DFT results

Task: estimate the HSE06 on r2SCAN geometries result for an O atom (bonded to 2 In and 2 Zn at 2.02 to 2.23 Å) in underdense amorphous InGaZnO₄ of density 5.24 g/cm³ (pristine, quenched model 4) (remark: such values missed their lab check; a learned potential made the glass).
Answer: ¹⁷O quadrupole coupling constant (C_Q) 1.64 MHz

Task: estimate the LAK on r2SCAN geometries result for an O atom (bonded to 3 Ga; 2.58 Å from the defect) at interstitial H (charge -1; as H on metal; nearest metals Ga at 1.6 Å, Ga at 2.1 Å, Ga at 2.8 Å, Ga at 2.8 Å and Ga at 3.5 Å) in amorphous Ga2O3 (remark: such values missed their lab check; a learned potential made the glass; usually not the lowest form at this charge).
Answer: ¹⁷O quadrupole coupling constant (C_Q) 4.70 MHz

Q: What does LAK on r2SCAN geometries give for an O atom (bonded to 3 In at 2.05 to 2.16 Å) in a-InGaZnO (In:Ga:Zn = 10:1:1) (pristine, quenched model 4) (remark: such values missed their lab check; a learned potential made the glass)?
A: The ¹⁷O quadrupole coupling constant (C_Q) is 4.34 MHz.

Task: estimate the HSE06 on r2SCAN geometries result for an O atom (bonded to 4 In; 3.46 Å from the defect) at an O vacancy (charge 0; the missing O was bonded to 2 In, 1 Ga and 1 Zn; nearest metals Ga at 1.8 Å, In at 2.1 Å, In at 2.1 Å, Zn at 2.5 Å and Ga at 3.5 Å) in amorphous In-Ga-Zn oxide (In:Ga:Zn = 5:1:3) (remark: such values missed their lab check; a learned potential made the glass).
Answer: ¹⁷O quadrupole coupling constant (C_Q) -2.26 MHz

Q: What does LAK on r2SCAN geometries give for an O atom (bonded to 1 In and 2 Zn at 1.82 to 2.05 Å) in a-InGaZnO (In:Ga:Zn = 1:1:2) (pristine, quenched model 4) (remark: such values missed their lab check; a learned potential made the glass)?
A: The ¹⁷O quadrupole coupling constant (C_Q) is 4.79 MHz.

Task: estimate the HSE06 on r2SCAN geometries result for an O atom (bonded to 2 In and 2 Zn at 2.04 to 2.18 Å) in amorphous In-Ga-Zn oxide (In:Ga:Zn = 4:2:3) (defect-free, quenched sample 5) (remark: such values missed their lab check; a learned potential made the glass).
Answer: ¹⁷O quadrupole coupling constant (C_Q) 2.63 MHz

Q: What does LAK on r2SCAN geometries give for an O atom (neighbours Zn at 1.91 Å (which has 4 O), Zn at 1.96 Å (4 O), Zn at 2.00 Å (4 O), Zn at 2.11 Å (4 O); 3.46 Å from the defect) at an O vacancy holding one H (charge +1; as H on metal; the missing O was bonded to 4 Zn; nearest metals Zn at 2.1 Å, Zn at 2.3 Å, Zn at 2.4 Å, Zn at 2.6 Å and Zn at 3.3 Å) in a-InGaZnO (In:Ga:Zn = 1:1:4) (remark: such values missed their lab check; a learned potential made the glass; includes a lasting rearrangement of the glass)?
A: The ¹⁷O quadrupole coupling constant (C_Q) is 1.81 MHz and the quadrupolar asymmetry parameter ηQ is 0.22.

Q: What does HSE06 on r2SCAN geometries give for an O atom (bonded to 1 In and 2 Ga at 1.85 to 2.21 Å) in amorphous In-Ga oxide (In:Ga = 2:1) (defect-free, quenched sample 1) (remark: such values missed their lab check; a learned potential made the glass)?
A: The ¹⁷O quadrupole coupling constant (C_Q) is 5.74 MHz.

Q: What does LAK on r2SCAN geometries give for an O atom (bonded to 1 In, 1 Ga and 1 Zn; 2.96 Å from the defect) at interstitial H (charge -1; as a hydroxyl; nearest metals Zn at 2.5 Å, Ga at 2.5 Å, Zn at 2.5 Å, In at 2.6 Å and In at 2.8 Å) in amorphous In-Ga-Zn oxide (In:Ga:Zn = 3:1:1) (remark: such values missed their lab check; a learned potential made the glass; it may ionize in a larger cell; metals trap two of the electrons, and in HSE06 such forms are almost never as stable as charge +1; includes a lasting rearrangement of the glass)?
A: The ¹⁷O quadrupole coupling constant (C_Q) is 4.34 MHz.

Task: estimate the LAK on r2SCAN geometries result for an O atom (bonded to 1 In and 2 Ga; 3.52 Å from the defect) at interstitial H (charge -1; as a hydroxyl; nearest metals Ga at 2.5 Å, Ga at 2.5 Å, In at 2.5 Å, In at 2.6 Å and In at 2.7 Å) in amorphous In-Ga oxide (In:Ga = 3:1) (remark: such values missed their lab check; a learned potential made the glass; metals trap two of the electrons, and in HSE06 such forms are almost never as stable as charge +1).
Answer: ¹⁷O quadrupole coupling constant (C_Q) 4.31 MHz

Q: What does LAK on r2SCAN geometries give for an O atom (bonded to 3 In and 1 Zn; 3.88 Å from the defect) at interstitial H (charge -1; as H on metal; nearest metals In at 1.8 Å, Zn at 2.2 Å, Zn at 2.9 Å, Zn at 2.9 Å and Ga at 3.1 Å) in a-InGaZnO (In:Ga:Zn = 1:3:2) (remark: such values missed their lab check; a learned potential made the glass; usually not the lowest form at this charge; includes a lasting rearrangement of the glass)?
A: The ¹⁷O quadrupole coupling constant (C_Q) is -2.11 MHz.

Q: What does r2SCAN with semicore states give for an O atom (bonded to 3 In and 1 Zn at 2.14 to 2.21 Å) in amorphous In-Ga-Zn oxide (In:Ga:Zn = 3:1:2) (defect-free, quenched sample 4) (remark: such values missed their lab check; a learned potential made the glass)?
A: The ¹⁷O quadrupole coupling constant (C_Q) is -2.79 MHz.